a-InGaZnO₄ at a low density of 5.24 g/cm³, O atom (neighbours Zn at 2.06 Å (which has 4 O), In at 2.16 Å (5 O), In at 2.21 Å (3 O), In at 2.22 Å (5 O); 3.08 Å from the defect) at an O vacancy holding one H (charge 0; as H on metal; the missing O was bonded to 2 In and 1 Ga; nearest metals Ga at 1.9 Å, In at 2.3 Å, In at 2.4 Å, In at 2.9 Å and Ga at 3.2 Å) | HSE06 on r²SCAN geometries (remark: a learned potential made the glass; this form is never the stable one in HSE06) | net s spin on the atom (in its PAW sphere) 0.015 electrons | net p spin on the atom (in its PAW sphere) 0.075 electrons
amorphous In-Ga-Zn oxide (In:Ga:Zn = 2:3:1), In atom (neighbours O at 2.09, 2.10, 2.11 and 2.25 Å; nearest metal Ga at 3.24 Å; 2.02 Å from the defect) with the most spin in its sphere at an O vacancy with one H 3.0 Å away (charge 0; as H on metal; the missing O was bonded to 2 In, 1 Ga and 1 Zn; the metals nearest to the vacant site are In at 1.9 Å, In at 2.0 Å, In at 2.6 Å, In at 2.9 Å and In at 3.4 Å) | r²SCAN (remark: a learned potential made the glass; the structure isn't a minimum in HSE06; this form is never the stable one in HSE06) | net s spin on the atom (in its PAW sphere) 0.063 electrons | net p spin on the atom (in its PAW sphere) 0.036 electrons | net d spin on the atom (in its PAW sphere) 0.014 electrons